compound & symmetry & system & theory & remark & result \\
\hline
MgCdSSe & P3m1 & - & GGA-PBEsol & - & hole eff. mass (directional harmonic avg.) 0.482 mₑ \\
ordered Mg₀.₂₅Cd₀.₂₅Zn₀.₅S & Amm2, orthorhombic & - & WC & - & hole eff. mass (directional harmonic avg.) 0.422 mₑ \\
KScBr₄ (potassium scandium bromide) & Cmmm, orthorhombic & - & r²SCAN & - & hole eff. mass (directional harmonic avg.) 2.646 mₑ \\
Al2ZrO5 & Cmcm & +1% biaxial strain in the (001) plane & LAK & - & hole eff. mass (directional harmonic avg.) 1.163 mₑ \\
Na2CO3 & C2/m & +3% biaxial strain in the (001) plane & mBJ & doubtful & hole eff. mass (directional harmonic avg.) 5.210 mₑ \\
MgHgCl4 & P-4m2 & - & PBE+D3(BJ) & doubtful & hole eff. mass (directional harmonic avg.) 1.377 mₑ \\
Pb₄BeS₄Se & Cm, monoclinic & - & GGA-PBE & doubtful & hole eff. mass (directional harmonic avg.) 0.746 mₑ \\
ordered BaZr₀.₅Hf₀.₅O₃ & P4/mmm, tetragonal & - & GGA-PBEsol & doubtful & hole eff. mass (directional harmonic avg.) 1.163 mₑ \\
K₂GeBr₆ & Fm3̄m, cubic & - & r²SCAN & doubtful & hole eff. mass (directional harmonic avg.) 1.090 mₑ \\
Na₃BN₂ & P2₁/c, monoclinic & -0.8% biaxial strain in the (100) plane & revTPSS & - & hole eff. mass (directional harmonic avg.) 3.028 mₑ \\
K₄BeAs₂ (potassium beryllium arsenide) & R3̄m, rhombohedral & - & GGA-PBEsol & doubtful & hole eff. mass (directional harmonic avg.) 2.485 mₑ \\
ScNiSb & F-43m & on the lattice of ScPtSb & DFT-LDA & doubtful: the gap is so narrow that the bands may be inverted & hole eff. mass (directional harmonic avg.) 0.283 mₑ \\
K₂Na₂H₄SeS₃ & Cm, monoclinic & +2.25% shear strain between [100] and [010] & LAK & - & hole eff. mass (directional harmonic avg.) 0.988 mₑ \\
TaVO₅ (tantalum vanadium oxide) & Pmm2, orthorhombic & - & r²SCAN & - & hole eff. mass (directional harmonic avg.) 2.424 mₑ \\
rock-salt MgS & - & +1.5% biaxial strain in the (111) plane & GGA-PBE & - & hole eff. mass (directional harmonic avg.) 0.494 mₑ \\
ordered MoSe₀.₅Te₁.₅ & P3m1, trigonal & +1.5% biaxial strain in the (0001) plane, other dimensions held & rev-vdW-DF2 & - & hole eff. mass (directional harmonic avg.) 1.439 mₑ; avg. in-plane stress (+ = tension) 2.392 GPa \\
ordered Hf₀.₅Ti₀.₅O₂ & Pc, monoclinic & +0.75% uniaxial strain along [001] & r²SCAN & - & hole eff. mass (directional harmonic avg.) 1.214 mₑ; energy difference ΔE with respect to the unstrained lattice 0.560 meV atom⁻¹; axial stress under uniaxial loading (tensile positive) 2.477 GPa \\
Zn₂HfSnO₆ (zinc hafnium tin oxide) & R3, rhombohedral & - & GGA-PBEsol & doubtful & hole eff. mass (directional harmonic avg.) 3.930 mₑ \\
Cd3ZnSe2Te2 & Cm & -3% uniaxial strain along [001], other dimensions held & GLLB-SC & - & hole eff. mass (directional harmonic avg.) 0.245 mₑ \\
Na2La2Si3O10 & I4/mmm & - & GGA-PBE & - & hole eff. mass (directional harmonic avg.) 1.287 mₑ \\
PbSnS2 & - & sheet, -0.75% biaxial strain in its plane & GGA-PBEsol & - & hole eff. mass (directional harmonic avg.) 0.319 mₑ \\
ordered PbHf₀.₅Zr₀.₅O₃ & P4/mmm, tetragonal & - & GGA-PBEsol & doubtful & hole eff. mass (directional harmonic avg.) 0.469 mₑ \\
TiGeO₄ & P2₁/c, monoclinic & on the lattice of SnGeO4 & GGA-PBEsol & - & hole eff. mass (directional harmonic avg.) 1.899 mₑ \\
CsKFCl & P4/mmm & - & GGA-PBEsol & doubtful & hole eff. mass (directional harmonic avg.) 2.096 mₑ \\